Compound & System & Method & Remark & log10 of an upper bound on the high-pressure rate constant in s⁻¹ at 200 °C & log10 of an upper bound on the high-pressure rate constant in s⁻¹ at 300 °C & log10 of an upper bound on the high-pressure rate constant in s⁻¹ at 400 °C \\
\hline
gas-phase reaction GaMe2(OtBu) → GaMe(OtBu) + Me & - & a collision-limit estimate on r2SCAN-D4//PBE0-D3(BJ) & not checked against measurements & -12.7 & -7.3 & -3.5 \\
gas-phase reaction V(CF3)4 → V(CF3)3 + CF3 & - & a collision-limit estimate on r2SCAN-D4//PBE0-D3(BJ) & not checked against measurements; the functionals disagree widely; a species has a lower, rearranged form & -4.8 & -0.4 & 2.7 \\
gas-phase reaction Sr(mmp)2 → Sr(mmp) + mmp & mmp: 1-methoxy-2-methyl-2-propoxo & a collision-limit estimate on ωB97M(2)//PBE0-D3(BJ) & not checked against measurements & -27.2 & -18.8 & -12.9 \\
gas-phase reaction ZrCl3(OMe) → ZrCl2(OMe) + Cl & - & a collision-limit estimate on ωB97M(2)//PBE0-D3(BJ) & not checked against measurements & -35.4 & -26.1 & -19.6 \\
gas-phase reaction BBr3(NH3) → BBr3 + NH3 & - & a collision-limit estimate on ωB97M(2)//PBE0-D3(BJ) & not checked against measurements & 5.4 & 7.6 & 9.1 \\
gas-phase reaction RuBr → Ru + Br & - & a collision-limit estimate on r2SCAN-D4//PBE0-D3(BJ) & not checked against measurements; spin-orbit coupling is treated only roughly & -18.9 & -13.1 & -8.9 \\
gas-phase reaction ZrBr(NMe2)3 → Zr(NMe2)3 + Br & - & a collision-limit estimate on r2SCAN-D4//PBE0-D3(BJ) & not checked against measurements & -34.0 & -25.1 & -18.8 \\
gas-phase reaction Hf(NMe2)3(OSiH3) → Hf(NMe2)3 + OSiH3 & - & a collision-limit estimate on ωB97M-V//PBE0-D3(BJ) & not checked against measurements & -46.5 & -35.1 & -27.0 \\
gas-phase reaction CBr3 → CBr2 + Br & - & a collision-limit estimate on ωB97M-V//PBE0-D3(BJ) & not checked against measurements & -7.6 & -3.5 & -0.6 \\
gas-phase reaction [Al(OMe)3]2 → 2 Al(OMe)3 & - & a collision-limit estimate on CCSD(T)//PBE0-D3(BJ) & not checked against measurements & -10.1 & -5.0 & -1.3 \\
gas-phase reaction GaCl2(iPr-amd) → GaCl2 + iPr-amd & iPr-amd: N,N'-diisopropylacetamidinato & a collision-limit estimate on PBE0-D3(BJ) & not checked against measurements & -24.0 & -16.2 & -10.7 \\
the gas-phase reaction Ag(guan) → Ag + guan & guan: N,N'-diisopropyl-2-dimethylamidoguanidinato & a collision-limit estimate on r2SCAN-D4//PBE0-D3(BJ) & not checked against measurements & -2.8 & 0.6 & 3.0 \\
the gas-phase reaction MoCl2(NH2)3 → MoCl(NH2)3 + Cl & - & a collision-limit estimate on CCSD(T)//PBE0-D3(BJ) & not checked against measurements; a ground state's spin is unsure & -18.0 & -11.7 & -7.3 \\
gas-phase reaction WO2(NMe2)2 → WO2(NMe2) + NMe2 & - & a collision-limit estimate on PBE0-D3(BJ) & not checked against measurements & -19.4 & -12.5 & -7.7 \\
gas-phase reaction Ti(NEtMe)(OMe)3 → Ti(OMe)3 + NEtMe & - & a collision-limit estimate on ωB97M-V//PBE0-D3(BJ) & not checked against measurements; unsure, as CCSD(T) disagrees & -8.9 & -3.6 & 0.1 \\
gas-phase reaction Co(CO)2(NO)(CNMe) → Co(CO)(NO)(CNMe) + CO & CNMe: methyl isocyanide & a collision-limit estimate on ωB97M(2)//PBE0-D3(BJ) & not checked against measurements; the functionals disagree widely; far from the other functionals & -9.6 & -4.7 & -1.2 \\
gas-phase reaction Zn(NMe2)(OH) → Zn(NMe2) + OH & - & a collision-limit estimate on ωB97M(2)//PBE0-D3(BJ) & not checked against measurements & -29.1 & -20.9 & -15.2 \\
gas-phase reaction InCl2(OSiH3) → InCl(OSiH3) + Cl & - & a collision-limit estimate on ωB97M-V//PBE0-D3(BJ) & not checked against measurements & -23.2 & -16.2 & -11.3 \\
the gas-phase reaction Ba(dmae)2 → Ba(dmae) + dmae & dmae: 2-dimethylaminoethoxo & a collision-limit estimate on CCSD(T)//PBE0-D3(BJ) & not checked against measurements & -27.2 & -18.7 & -12.8 \\
gas-phase reaction Zn(GeH3)Cl → ZnCl + GeH3 & - & a collision-limit estimate on CCSD(T)//PBE0-D3(BJ) & not checked against measurements & -15.2 & -9.5 & -5.4 \\
gas-phase reaction P(SiMe3)3 → P(SiMe3)2 + SiMe3 & - & a collision-limit estimate on ωB97M-V//PBE0-D3(BJ) & not checked against measurements & -16.7 & -10.2 & -5.6 \\
the gas-phase reaction LaCl2(OH) → LaCl2 + OH & - & a collision-limit estimate on ωB97M(2)//PBE0-D3(BJ) & not checked against measurements & -42.3 & -32.0 & -24.7 \\
gas-phase reaction Sn(OtBu)2 → Sn(OtBu) + OtBu & - & a collision-limit estimate on CCSD(T)//PBE0-D3(BJ) & not checked against measurements & -19.3 & -12.4 & -7.6 \\
gas-phase reaction Ta(NtBu)(NEtMe)3 → Ta(NtBu)(NEtMe)2 + NEtMe & - & a collision-limit estimate on r2SCAN-D4//PBE0-D3(BJ) & not checked against measurements & -18.1 & -11.3 & -6.5 \\
gas-phase reaction ReCp(CO)2(PMe3) → ReCp(CO)2 + PMe3 & - & a collision-limit estimate on PBE0-D3(BJ) & not checked against measurements & -14.1 & -8.3 & -4.2 \\
gas-phase reaction SnCl3(iPr-amd) → SnCl3 + iPr-amd & iPr-amd: N,N'-diisopropylacetamidinato & a collision-limit estimate on PBE0-D3(BJ) & not checked against measurements & -14.1 & -8.0 & -3.7 \\
gas-phase reaction GaCl2(NHtBu) → GaCl2 + NHtBu & - & a collision-limit estimate on ωB97M-V//PBE0-D3(BJ) & not checked against measurements & -17.8 & -11.3 & -6.7 \\
gas-phase reaction Ir(acac)(cod) → Ir(cod) + acac & acac: acetylacetonato, cod: 1,5-cyclooctadiene & a collision-limit estimate on ωB97M-V//PBE0-D3(BJ) & not checked against measurements & -32.5 & -23.0 & -16.3 \\
the gas-phase reaction TaF4(NH2) → TaF3(NH2) + F & - & a collision-limit estimate on PBE0-D3(BJ) & not checked against measurements & -46.6 & -35.3 & -27.4 \\
gas-phase reaction TaMeF4 → TaMeF3 + F & - & a collision-limit estimate on ωB97M(2)//PBE0-D3(BJ) & not checked against measurements & -47.4 & -36.0 & -28.0 \\
gas-phase reaction Ge(NH2)4 → Ge(NH2)3 + NH2 & - & a collision-limit estimate on r2SCAN-D4//PBE0-D3(BJ) & not checked against measurements & -18.0 & -11.5 & -7.0 \\
gas-phase reaction Co(CO)2(NO)(SMe2) → Co(CO)2(NO) + Me2S & - & a collision-limit estimate on PBE0-D3(BJ) & not checked against measurements & 6.1 & 8.3 & 9.9 \\